Simulation summary

β-Si3N4 (space group P63/m), carbon in an interstitial position (C_{i}), total magnetic moment 1 μB for q = -1 and 0 μB for q = -2, metastable configuration at q = -1 by r2SCAN (remark: this method missed its lab check) → (-/2-) level relative to the valence band maximum 2.44 eV, (-/2-) level's depth below the conduction band minimum 2.54 eV
Si-I, sulfur-nickel pair (S_{Si}–Ni_{i}), M_tot = 0 μ_B at q = +2, M_tot = 1 μ_B at q = +1 by HSE06 → (2+/+) level relative to the valence band maximum 0.48 eV, (2+/+) level's depth below the conduction band minimum 0.66 eV
Si interstitial within a freestanding 2H-MoS2 monolayer by dielectric-dependent range-separated hybrid r2SCAN (remark: the same atoms are lower as another defect; such values missed their lab check) → (+/0) level relative to the valence band maximum 0.63 eV, (+/0) level's depth below the conduction band minimum 2.13 eV, Fermi-level position of the +1/0 charge-state transition, with the vacuum level as zero -6.03 eV, (0/-) level relative to the valence band maximum 2.49 eV, (0/-) level's depth below the conduction band minimum 0.27 eV, Fermi-level position of the 0/-1 charge-state transition, with the vacuum level as zero -4.17 eV
vacancy of N beside a vacancy of N in free-standing monolayer h-BN by r2SCAN+rVV10 (remark: such values missed their lab check) → (2+/+) level relative to the valence band maximum -1.61 eV, Fermi-level position of the +2/+1 charge-state transition, with the vacuum level as zero -7.65 eV, (+/0) level relative to the valence band maximum 0.36 eV, Fermi-level position of the +1/0 charge-state transition, with the vacuum level as zero -5.69 eV, (0/-) level relative to the valence band maximum 3.84 eV, Fermi-level position of the 0/-1 charge-state transition, with the vacuum level as zero -2.21 eV
polar orthorhombic HfO2 (space group Pca21), interstitial oxygen (O_{i}), lowest-energy structure taken separately for each charge by HSE06 (remark: not checked against measurements) → (0/2-) level relative to the valence band maximum 2.37 eV, pressure coefficient of ε(0/-2) − EV 3 meV/GPa, d(EC − ET)/dp, 0/-2 level 5 meV/GPa
substitutional Al on the S site in freestanding 2H-WS2 monolayer by r2SCAN+rVV10 + spin-orbit coupling (remark: its spin or shape changed in this method; such values missed their lab check) → (-/2-) level relative to the valence band maximum 2.25 eV, (-/2-) level's depth below the conduction band minimum -0.54 eV, Fermi-level position of the -1/-2 charge-state transition, with the vacuum level as zero -3.47 eV
B4 ZnO, substitutional indium on the zinc site (In_{Zn}) by r2SCAN with HSE06 band edges + a hydrogenic model with r2SCAN's band mass (remark: the host's gap may be too narrow; this method missed its lab check) → (+/0) level relative to the valence band maximum 2.51 eV, (+/0) level's depth below the conduction band minimum 0.03 eV; vs experiment: ZnO (wurtzite, P63mc): defect level below the conduction band 63.2 meV (for In, donor, Zn site, liquid-helium temperature)
4H-SiC (space group P63mc), substitutional calcium on the silicon site (Ca_{Si}), Si(k) site, total magnetization 1 μ_B (q = -1) and 0 μ_B (q = -2) by r2SCAN (remark: this method missed its lab check) → (-/2-) level relative to the valence band maximum 1.27 eV, (-/2-) level's depth below the conduction band minimum 1.34 eV
alpha-quartz SiO2, platinum in an interstitial position (Pt_{i}), lowest-energy structure taken separately for each charge by HSE06 (remark: not checked against measurements) → (+/0) level relative to the valence band maximum 3.56 eV, pressure coefficient of ε(+1/0) − EV 41 meV/GPa, d(EC − ET)/dp, +1/0 level 65 meV/GPa
substitutional Ni on the Se site in freestanding 2H-WSe2 monolayer by dielectric-dependent range-separated hybrid r2SCAN (remark: such values missed their lab check) → (+/0) level relative to the valence band maximum 0.12 eV, (+/0) level's depth below the conduction band minimum 2.45 eV, Fermi-level position of the +1/0 charge-state transition, with the vacuum level as zero -5.64 eV, (0/-) level relative to the valence band maximum 2.05 eV, (0/-) level's depth below the conduction band minimum 0.53 eV, Fermi-level position of the 0/-1 charge-state transition, with the vacuum level as zero -3.72 eV
normal spinel Al2MgO4, substitutional hafnium on the aluminum site (Hf_{Al}) by HSE06 (remark: spin-orbit coupling matters here, and is left out; less sure for a partly filled d or f shell; a lower state may be missing; the host's gap may be too narrow; this method missed its lab check) → (+/0) level relative to the valence band maximum 6.30 eV, (+/0) level's depth below the conduction band minimum 0.88 eV, (0/-) level relative to the valence band maximum 6.96 eV, (0/-) level's depth below the conduction band minimum 0.22 eV
fluorite CaF2, substitutional tungsten on the calcium site (W_{Ca}) by HSE06 (remark: spin-orbit coupling matters here, and is left out; less sure for a partly filled d or f shell; the host's gap may be too narrow) → (3+/2+) level relative to the valence band maximum 3.26 eV, (3+/2+) level's depth below the conduction band minimum 6.18 eV, (2+/+) level relative to the valence band maximum 5.77 eV, (2+/+) level's depth below the conduction band minimum 3.68 eV, (+/0) level relative to the valence band maximum 7.87 eV, (+/0) level's depth below the conduction band minimum 1.58 eV
sinoite (Si2ON2), substitutional nickel on the silicon site (Ni_{Si}) by DD-RSH-CAM (remark: less sure for a partly filled d or f shell; the carriers may be the host's own; a charge may not be stable; the host's gap may be too wide; this method missed its lab check) → (2+/+) level relative to the valence band maximum 0.66 eV, (2+/+) level's depth below the conduction band minimum 7.45 eV
bixbyite In2O3 (space group Ia-3), interstitial Cl by HSE06 (remark: a lower state may be missing; the host's gap may be too narrow; this method missed its lab check) → (3+/+) level relative to the valence band maximum 0.60 eV, (3+/+) level's depth below the conduction band minimum 2.01 eV, (+/-) level relative to the valence band maximum 1.75 eV, (+/-) level's depth below the conduction band minimum 0.86 eV
ferroelectric orthorhombic ZrO2, substitutional calcium on the zirconium site (Ca_{Zr}) by DD-RSH-CAM → (0/2-) level relative to the valence band maximum 1.82 eV, (0/2-) level's depth below the conduction band minimum 4.65 eV
hexagonal La2O3 (space group P-3m1), substitutional scandium on the lanthanum site (Sc_{La}) by DD-RSH-CAM (remark: less sure for a partly filled d or f shell; r2SCAN misplaces the host's 4f levels; a charge may not be stable; the host's gap may be too wide) → (0/-) level relative to the valence band maximum 5.61 eV, (0/-) level's depth below the conduction band minimum 0.67 eV, (-/2-) level relative to the valence band maximum 5.64 eV, (-/2-) level's depth below the conduction band minimum 0.64 eV
an adatom of Bi on free-standing monolayer 1T-ZrS2 by rev-vdW-DF2 (remark: such values missed their lab check) → (0/-) level relative to the valence band maximum 1.29 eV, (0/-) level's depth below the conduction band minimum -0.15 eV, Fermi-level position of the 0/-1 charge-state transition, with the vacuum level as zero -5.30 eV
diamond-cubic Ge, substitutional mercury impurity (Hg_{Ge}), M_tot = 1 μ_B at q = -1, M_tot = 0 μ_B at q = -2 by r2SCAN (remark: depends on the cell's size; this method missed its lab check) → (-/2-) level relative to the valence band maximum 0.26 eV, (-/2-) level's depth below the conduction band minimum 0.19 eV; vs experiment: Ge (Fd-3m): defect level above the valence band 0.23 eV (for Hg, double acceptor, second level)
cubic Sc2O3 (space group Ia-3), substitutional carbon on the oxygen site (C_{O}) by HSE06 (remark: the host's gap may be too narrow) → (2+/+) level relative to the valence band maximum 3.04 eV, (2+/+) level's depth below the conduction band minimum 2.68 eV, (-/2-) level relative to the valence band maximum 3.89 eV, (-/2-) level's depth below the conduction band minimum 1.83 eV
Zn_i in a-SiN:H ([H] = 20 at.%), ground-state site in each structural model, averaged over models by DD-PBE0 on r2SCAN geometries (remark: not checked against measurements; the glass is a bond-switching model; the guest binds to a flaw of the glass in some cells) → (2+/0) level relative to the valence band maximum 2.69 eV
tetragonal BaTiO3 (space group P4mm), La on Ti's site by r2SCAN with HSE06 band edges + a polaron self-interaction correction (remark: the perfect host is probably unstable at 0 K; less sure for a partly filled d or f shell; the host's gap is unsure; this method missed its lab check) → (0/-) level relative to the valence band maximum 0.41 eV, (0/-) level's depth below the conduction band minimum 2.90 eV
an adatom of Al on free-standing monolayer 1T-SnSe2 by HSE06 (remark: a shallow level, mostly set by the cell's size; depends on the cell's size; such values missed their lab check) → (+/0) level relative to the valence band maximum 1.15 eV, (+/0) level's depth below the conduction band minimum 0.37 eV, Fermi-level position of the +1/0 charge-state transition, with the vacuum level as zero -5.43 eV
hafnium zirconium oxide (HfZrO4) (space group Pc), substitutional manganese on the hafnium site (Mn_{Hf}), M_tot = 3 μ_B at q = 0, M_tot = 4 μ_B at q = -1 by HSE06 → (0/-) level relative to the valence band maximum 1.81 eV, (0/-) level's depth below the conduction band minimum 3.81 eV
in-layer Hf interstitial defect in free-standing ML 1T-HfSe2 by rev-vdW-DF2 (remark: a shallow level, mostly set by the cell's size; depends on the cell's size; the same atoms are lower as another defect; such values missed their lab check) → (+/0) level relative to the valence band maximum 0.40 eV, (+/0) level's depth below the conduction band minimum 0.17 eV, Fermi-level position of the +1/0 charge-state transition, with the vacuum level as zero -5.29 eV
N_O in low-density a-InGaZnO4 (4.75 g/cm³), in place of an O atom that had two Ga neighbors at 1.83 and 1.85 Å and one Zn neighbor at 1.90 Å by HSE06 (remark: a learned potential made the glass; not checked against measurements, and a related check on crystals missed; one site in one model; includes a lasting rearrangement of the glass) → (+/-) level relative to the valence band maximum 1.72 eV
interstitial O in amorphous In-Ga oxide (In:Ga = 1:5), at a site where it rests at charge 0 as a peroxide ion, with O bonded to Ga at 1.97 Å, Ga at 2.01 Å, and O bonded to Ga at 1.92 Å, Ga at 2.02 Å by HSE06 (remark: a learned potential made the glass; not checked against measurements, and a related check on crystals missed; one site in one model) → (0/2-) level relative to the valence band maximum 1.76 eV
a vacancy of Se beside a vacancy of Se in the same plane in free-standing monolayer GeSe (puckered) by rev-vdW-DF2 (remark: the same atoms are lower as another defect; its spin or shape changed in this method; such values missed their lab check) → (0/-) level relative to the valence band maximum 0.95 eV, (0/-) level's depth below the conduction band minimum 0.24 eV, Fermi-level position of the 0/-1 charge-state transition, with the vacuum level as zero -3.77 eV
C_S defect in a free-standing 1T-HfS2 monolayer by r2SCAN+rVV10 + spin-orbit coupling (remark: one charge is never the lowest in HSE06 (negative U); such values missed their lab check) → (-/2-) level relative to the valence band maximum 0.92 eV, (-/2-) level's depth below the conduction band minimum 0.64 eV, Fermi-level position of the -1/-2 charge-state transition, with the vacuum level as zero -5.72 eV
α-Al2O3 (space group R-3c), substitutional phosphorus on the oxygen site (P_{O}) by G₀W₀@r2SCAN + r2SCAN relaxation energies (remark: the host's gap may be too narrow; not converged with the cell's size; not checked against measurements) → (+/0) level relative to the valence band maximum 4.37 eV, (0/-) level relative to the valence band maximum 5.20 eV
cubic diamond (C), silicon-vacancy complex (Si_{C}–V_{C}), lowest-energy structure taken separately for each charge by r2SCAN → (0/-) level relative to the valence band maximum 1.07 eV, pressure coefficient of ε(0/-1) − EV -1 meV/GPa, d(EC − ET)/dp, 0/-1 level 6 meV/GPa
β-Ga2O3, carbon-nitrogen pair (C_{O}–N_{O}), lowest-energy structure taken separately for each charge by r2SCAN (remark: its two charges lie on unlike sites or axes; not checked against measurements) → (+/-) level relative to the valence band maximum 1.84 eV, pressure coefficient of ε(+1/-1) − EV 0 meV/GPa, d(EC − ET)/dp, +1/-1 level 45 meV/GPa
zinc-blende BP (space group F-43m), sodium in an interstitial position (Na_{i}) by DD-RSH-CAM + a hydrogenic model with r2SCAN's band mass (remark: a lower state may be missing; this method missed its lab check) → (+/0) level relative to the valence band maximum 1.90 eV, (+/0) level's depth below the conduction band minimum 0.06 eV